Crystal, System, Functional, Remark, BE(Cl 2p3/2) relative to E_vac of the surface prior to adsorption (single-line experimental calibration) [eV]
"HfO₂(1̄11) (monoclinic, hydroxylated, 2.3 terminal OH nm⁻² + 2.3 bridging OH nm⁻²)", "Cl atom (bonded to W) of intact adsorbed WCl6, adsorbed at an areal density of 0.76/nm²", r²SCAN ΔSCF on r²SCAN+rVV10 geometries, "its lab check passed, but had no case like this; at best metastable, as a reacted form is lower; a bond of the surface opens; less sure, as electrons probably drifted into a level that the hole pulls down", 203.62